DFT results

Calculations on LaCoC2 (P4_1) with DFT-r2SCAN yield an electrons per atom (filled shells, La 5d) of 1.9, a band centre from the Fermi level (filled shells, La 5d) of -3.68 eV, an electrons per atom (filled shells, La 4f) of 0.2, a band centre from the Fermi level (filled shells, La 4f) of -2.19 eV, an electrons per atom (filled shells, Co 3d) of 7.8 and a band centre from the Fermi level (filled shells, Co 3d) of -1.66 eV. Calculations on Ca2YbSbO6 (Pc) with DFT-r2SCAN yield an electrons per atom (filled shells, Yb 5d) of 1.1, a band centre from the valence band top (filled shells, Yb 5d) of -2.55 eV, an electrons per atom (filled shells, Yb 4f) of 13, a band centre from the valence band top (filled shells, Yb 4f) of -1.27 eV, an electrons per atom (filled shells, Sb 5s) of 0.7 and a band centre from the valence band top (filled shells, Sb 5s) of -7.32 eV.